compound  case  functional  remark  result
amorphous oxide of In and Ga in the atomic ratio 1:2  Ga atom (neighbours O at 1.82, 1.88, 1.91 and 1.92 Å; nearest metal Ga at 2.99 Å; 2.25 Å from the defect) at an O vacancy (charge +2; the missing O was bonded to 3 Ga; nearest metals Ga at 2.0 Å, Ga at 2.1 Å, Ga at 2.2 Å, In at 3.2 Å and Ga at 3.7 Å)  LAK ΔSCF on r2SCAN geometries  not checked against measurements; a learned potential made the glass; includes a lasting rearrangement of the glass; without the cell's charged background, about 0.2 eV higher per unit of positive charge  ΔBE(Ga 2p) relative to the Ga mean in the defect-free film 0.89 eV
amorphous In-Ga oxide (In:Ga = 1:5)  Ga atom (with a share of the trapped electrons; neighbours O at 1.97, 2.00, 2.08 and 2.10 Å; nearest metal Ga at 2.52 Å; 1.55 Å from the defect) at an O vacancy with one H 2.2 Å away (charge -1; as H on metal; the missing O was bonded to 3 Ga; the metals nearest to the vacant site are Ga at 1.5 Å, Ga at 1.6 Å, Ga at 2.2 Å, In at 3.2 Å and Ga at 3.4 Å)  HSE06 ΔSCF on r2SCAN geometries  not checked against measurements; a learned potential made the glass; metals trap two of the electrons, and in HSE06 such forms are almost never as stable as charge +1; without the cell's charged background, about 0.2 eV higher per unit of positive charge  ΔBE(Ga 2p) relative to the Ga mean in the defect-free film -0.23 eV
Ga₂O₃ in the amorphous phase  Ga atom (neighbours O at 1.82, 1.97, 2.06 and 2.09 Å; H at 1.57 Å; nearest metal Ga at 3.12 Å; 1.57 Å from the defect) at an O vacancy holding one H (charge -1; as H on metal; the missing O was bonded to 3 Ga; nearest metals Ga at 1.4 Å, Ga at 1.7 Å, Ga at 2.1 Å, Ga at 3.1 Å and Ga at 3.5 Å)  HSE06 ΔSCF on r2SCAN geometries  not checked against measurements; a learned potential made the glass; metals trap two of the electrons; without the cell's charged background, about 0.2 eV higher per unit of positive charge  ΔBE(Ga 2p) relative to the Ga mean in the defect-free film -0.66 eV
SiO₂ on the polar planes of GaN  Ga atom (bonded to 2 O at 1.83 to 2.06 Å and 2 N at 1.90 Å; 2.0 Å from the defect's centre; 0.8 Å into the GaN from the interface at the Ga face (0001) of GaN) at an N vacancy (charge +3; 1.3 Å into the GaN from the interface at the Ga face (0001) of GaN) in a stack  HSE06 ΔSCF  atoms' shifts narrowly missed their lab check; one small model of the interface; includes a wider rearrangement of the stack; atoms move off their sites; not converged with the cell's size  Ga 2p BE shift (reference: mean line position inside defect-free GaN) 2.00 eV
amorphous Ga-Zn oxide (Ga:Zn = 1:1)  metal with a share of the trapped electrons at an O vacancy (charge 0)  HSE06 ΔSCF on r2SCAN geometries  not checked against measurements; a learned potential made the glass; some sites include a lasting rearrangement of the glass  Ga 2p core-level shift (CLS) averaged over 38 Ga sites and referenced to the mean Ga binding energy in the defect-free film -0.34 eV; Ga 2p BE shift vs. the defect-free film's Ga mean (lowest of 38 Ga sites) -1.07 eV; Ga 2p chemical shift with respect to the average Ga 2p binding energy in the defect-free film, highest of 38 sites where that atom is gallium 0.16 eV; intersite spread in the chemical shift of the Ga 2p photoelectron binding energy (1σ, restricted to the 38 sites where that atom is Ga) 0.28 eV; Zn 2p core-level shift (CLS) averaged over 21 Zn sites and referenced to the mean Zn binding energy in the defect-free film 0.10 eV; Zn 2p BE shift vs. the defect-free film's Zn mean (lowest of 21 Zn sites) -0.50 eV
amorphous oxide of Ga and Zn in the atomic ratio 5:1  Ga atom (neighbours O at 1.82, 1.83, 1.87 and 1.92 Å; nearest metal Ga at 2.98 Å; 2.06 Å from the defect) at an O vacancy (charge +2; the missing O was bonded to 3 Ga; nearest metals Ga at 2.0 Å, Ga at 2.1 Å, Ga at 2.7 Å, Ga at 2.9 Å and Ga at 3.3 Å)  r2SCAN ΔSCF  not checked against measurements; a learned potential made the glass; includes a lasting rearrangement of the glass; without the cell's charged background, about 0.2 eV higher per unit of positive charge  ΔBE(Ga 2p) relative to the Ga mean in the defect-free film 0.63 eV
amorphous phase of In-Ga-Zn-O with 1:4:1 cation stoichiometry  Ga atom (with a share of the trapped electrons; neighbours O at 1.88, 1.89 and 1.93 Å; nearest metal Ga at 2.60 Å; 1.42 Å from the defect) at an O vacancy (charge 0; the missing O was bonded to 3 Ga; nearest metals Ga at 1.4 Å, Ga at 1.7 Å, Ga at 2.4 Å, Ga at 3.5 Å and In at 3.6 Å)  HSE06 ΔSCF on r2SCAN geometries  not checked against measurements; a learned potential made the glass  ΔBE(Ga 2p) relative to the Ga mean in the defect-free film -0.52 eV
amorphous oxide of Ga and Zn in the atomic ratio 2:1  Ga atom (with a share of the trapped electrons; neighbours O at 1.86, 1.88 and 1.96 Å; nearest metal Ga at 2.46 Å; 1.48 Å from the defect) at an O vacancy (charge 0; the missing O was bonded to 3 Ga; nearest metals Ga at 1.5 Å, Ga at 1.9 Å, Ga at 2.2 Å, Ga at 3.1 Å and Zn at 3.4 Å)  HSE06 ΔSCF on r2SCAN geometries  not checked against measurements; a learned potential made the glass; includes a lasting rearrangement of the glass  ΔBE(Ga 2p) relative to the Ga mean in the defect-free film -0.43 eV